HSE06 on r2SCAN geometries gives Si-site Ni impurity at the 90-degree Shockley partial dislocation in silicon (space group No. 227) (Burgers vector 1/6⟨112⟩, line along ⟨110⟩, glide plane (111), core structure: glide set, with the double-period reconstruction, one defect per 15.4 Å of line) (remark: the same calculation in r2SCAN missed its lab check) a binding energy to the dislocation (positive if they attract, Fermi level at mid-gap, charge 0 at the core and -1 in the bulk) of 1.30 eV, a binding energy to the dislocation (positive if they attract, charge 0) of 1.30 eV and a binding energy to the dislocation (positive if they attract, charge -1) of 1.21 eV.